DFT results

| crystal | space group | system | functional | remark | result |
|---|---|---|---|---|---|
| La2Zn2In3 | P21/m | - | HSE | doubtful: the average over energy may be far from the value at the Fermi level itself, and can even change the other way | mean density of states in a window of roughly ±0.4 eV centred on E$_{F}$ 0.327 states/eV per atom |
| CaV$_{2}$O$_{5}$ | #11 | Li-on-Ca substitution ($\mathrm{Li_{Ca}}$), 1 in 4 | GGA-PBEsol | doubtful: it relaxed to a cell whose proportions differ from the given one's by over 8% | total magnetic moment per cell 0.000 μB; maximum local spin moment 0.672 μB |
| η-trimanganese dinitride | #139 | Pt-on-Mn substitution (PtMn) (5-fold site), 1 in 24 | GGA-PBEsol | - | mean density of states in a window of roughly ±0.4 eV centred on E$_{F}$ 0.684 states/eV per atom; spin polarization P close to the Fermi level -13.79 %; total magnetic moment per cell 1.656 μB; maximum local spin moment 2.591 μB |
| TiMoSiC$_{3}$ | #156 | neutral C on the Mo site (CMo) (site 1 of 2), 48-atom cell | GGA-PBEsol | - | mean density of states in a window of roughly ±0.4 eV centred on E$_{F}$ 0.233 states/eV per atom |
| Ru4Rh3 | P63/m | (0001) surface, 10.7 Å film | GGA-PBEsol | - | mean density of states in a window of roughly ±0.2 eV centred on E$_{F}$ 1.313 states/eV per atom |
| CsCl-type LaAg | - | (110) surface plane, 10.6 Å film | GGA-PBEsol | - | mean density of states in a window of roughly ±0.2 eV centred on E$_{F}$ 1.120 states/eV per atom |
| MnSe | R-3m | As substituting for Se (site 1 of 2), 1 in 12 | r²SCAN | not the ground state | mean density of states in a window of roughly ±0.4 eV centred on E$_{F}$ 0.435 states/eV per atom; spin polarization P close to the Fermi level 11.11 %; total magnetic moment per cell 54.38 μB; maximum local spin moment 4.247 μB |
| Fe$_{4}$Pt$_{3}$Pd | #123 | neutral Fe vacancy defect (VFe), 32-atom cell, from the pure elements | GGA-PBEsol | - | E$_{f}$ 1.7 eV |
| YIn$_{5}$O$_{9}$ | #8 | - | r²SCAN | - | average electron effective mass 0.23 m_0 |
| Na$_{2}$AgTlF$_{6}$ | #146 | neutral Tl on the Na site (TlNa) (site 2 of 2), 30-atom cell, from the pure elements | vdW-DF3-opt2 | - | E$_{f}$ 2.2 eV |
| LiVTiSe$_{4}$ | #8 | (010) surface plane, 6.9 Å film | r²SCAN | - | net magnetic moment μ 0.3 μB/atom |
| Ta$_{3}$W$_{2}$Mo$_{2}$ | #2 | - | GGA-PBEsol | - | wavenumber of the lowest-lying optical phonon at the Brillouin zone centre (negative if imaginary) 123.0 cm⁻¹ |
| SrZn2Ge2 | P4/nmm | - | r²SCAN | - | unit-cell parameter a 4.362 Å; c 10.62 Å; density ρ 5.978 g/cc; avg. NN distance r$_{NN}$ 2.697 Å; shortest interatomic distance d$_{min}$ 2.483 Å |
| SnGeIn$_{4}$Se$_{8}$ | #160 | neutral Se vacancy defect (VSe) (next to 3 In and 1 Sn), 28-atom cell, from the pure elements | HSE | doubtful: it includes the strain energy of another functional's geometry | E$_{f}$ 0.5 eV |
| NiAg2Zn5 | I4/mmm | neutral Zn vacancy (13-fold site), 32-atom cell, from the pure elements | r²SCAN+rVV10 | - | E$_{f}$ 0.2 eV |
| Ir$_{2}$Cu$_{3}$Al$_{3}$ | #156 | - | r²SCAN | - | unit-cell parameter a 4.161 Å; c 7.620 Å; density ρ 9.533 g/cc; avg. NN distance r$_{NN}$ 2.467 Å; shortest interatomic distance d$_{min}$ 2.404 Å |
| Sn3Si5C3Ge5 | Pm | Bi substituting for Ge (site 1 of 5), 1 in 10 | r²SCAN | - | unit-cell parameter a 6.618 Å; unit-cell parameter b 3.809 Å; c 12.67 Å; average distance from the dopant site to its 4 nearest neighbors 2.582 Å; ΔV$_{atom}$/V$_{atom}$ 2.527 % |
| La$_{2}$PtCu$_{3}$Al$_{4}$ | #115 | Tl-on-Al substitution (TlAl) (site 2 of 3), 1 in 16 | GGA-PBEsol | - | mean density of states in a window of roughly ±0.4 eV centred on E$_{F}$ 0.648 states/eV per atom |
| Y$_{5}$NiPb$_{3}$ | #193 | - | DFT-LDA | - | mean density of states in a window of roughly ±0.4 eV centred on E$_{F}$ 0.733 states/eV per atom |
| LaPd$_{4}$In$_{2}$ | #139 | - | GGA-PBEsol | - | mean density of states in a window of roughly ±0.4 eV centred on E$_{F}$ 0.431 states/eV per atom |
| Y$_{2}$Pd$_{3}$ZnSi$_{4}$ | #115 | - | GGA-PBEsol | - | mean density of states in a window of roughly ±0.4 eV centred on E$_{F}$ 0.332 states/eV per atom |
| Zr$_{2}$Fe$_{2}$Cu | #15 | - | HSE | doubtful: it includes the strain energy of another functional's geometry | E$_{form}$ 0.5 eV/atom |
| K$_{4}$NaLiB$_{2}$P$_{4}$ | #8 | - | GGA-PBEsol | - | average electron effective mass 0.92 m_0 |
| Sc$_{2}$NO | #166 | neutral O vacancy defect (VO), 28-atom cell, from the pure elements | MACE-MPA-0 (machine-learned potential) | - | E$_{f}$ 6.7 eV |